Calculated properties

Task: estimate the TASK result for interstitial hydrogen close to the interface of SiO2 with the (001) face of silicon (model 2) (0.1 Å into the Si from interface 2, bonded to 2 Si at charge +1, bonded to 1 Si at charge -1) (remark: one site in one model; the same calculation in HSE06 missed its lab check).
Answer: transition level above valence band of Si (+1/0) 0.34 eV

Task: estimate the HISS result for interstitial H near the interfaces of the Hf0.5Zr0.5O2/SiO2 stack on Si(001) (1.5 Å into the amorphous Hf0.5Zr0.5O2 from interface 3, the second interface of SiO2 with Hf0.5Zr0.5O2, bonded to 1 O at charge +1, bonded to 1 Hf at charge -1) (remark: one site in one model; one charge is only metastable; the same calculation in HSE06 missed its lab check).
Answer: transition level above valence band of Si (+1/0) 2.42 eV and transition level above valence band of Si (0/-1) -0.39 eV

Task: estimate the TASK result for missing N atom near the interface of a Si3N4 film on Si(001) (0.2 Å into the amorphous Si3N4 from interface 2, at a site bonded to 3 Si) (remark: one site in one model; one charge is only metastable; a nearby site is lower; a lower state of another sort isn't counted; the same calculation in HSE06 missed its lab check).
Answer: transition level above valence band of Si (+3/+1) -0.38 eV and transition level above valence band of Si (+2/+1) -0.55 eV

Q: What does HSE06 give for dangling bond on a silicon atom with two nitrogen and one oxygen nearest neighbors, in the vicinity of the Si4O5N2/Si(001) interface (4.1 Å into the amorphous Si4O5N2 from interface 1) (remark: one site in one model; one charge is only metastable; this method missed its lab check)?
A: The transition level above valence band of Si (+1/0) is -0.12 eV and the transition level above valence band of Si (0/-1) is 1.31 eV.

Task: estimate the HISS result for a near-interface Si dangling bond with two Si neighbours and one O neighbour in La:HfO2/SiO2/Si(001) (0.4 Å into the Si from interface 4, the lower (001) face of Si against SiO2) (remark: one site in one model; the same calculation in HSE06 failed its lab check).
Answer: transition level above valence band of Si (+1/0) 0.38 eV

Task: estimate the TASK result for a Si dangling bond (backed by two Si and one O) with P in place of the Si near the interface of Al2O3 on Si(001) (0.6 Å into the Si from interface 2, the lower (001) face of Si against Al2O3) (remark: one site in one model; one charge is only metastable; the same calculation in HSE06 missed its lab check).
Answer: transition level above valence band of Si (0/-1) -0.79 eV

Q: What does HISS give for missing N atom near the interface of a Si2N2O film on Si(001) (0.7 Å into the amorphous Si2N2O from interface 2, at a site bonded to 3 Si) (remark: one site in one model; a metastable level in HSE06; the defect moves or rebonds away from this site; the same calculation in HSE06 missed its lab check)?
A: The transition level above valence band of Si (0/-1) is 1.37 eV.

Q: What does r2SCAN give for Si_2O≡Si dangling bond near the Si(001)/HfO2 interface (0.5 Å into the Si from interface 1, the upper (001) face of Si against HfO2) (remark: one site in one model; the same calculation in HSE06 failed its lab check)?
A: The transition level above valence band of Si (+1/0) is 0.00 eV.